Simulation summary

When TaAu2 (I4/mmm) is calculated with PET-OMAD-S (machine-learned potential) (remark: doubtful: the cell is unstable against strain in DFT), the C11 is 197.1 GPa, the C12 is 252.4 GPa, the C13 is 174.2 GPa, the C33 is 289.1 GPa and the C44 is 98.34 GPa.